DFT results

At the LDA level, hafnium zirconium titanium silicide (Hf<sub>2</sub>ZrTiSi<sub>4</sub>) in Pm (remark: doubtful: it includes the strain energy of another functional's geometry) shows a ΔH<sub>f</sub> of -0.89 eV/atom.